DFT results

Cs2MgCdAsP [I212121] / GGA-PBEsol / mixing energy relative to Cs2MgCdP2 and Cs2MgCdAs2 in the P-4m2 structure 1.996 meV/atom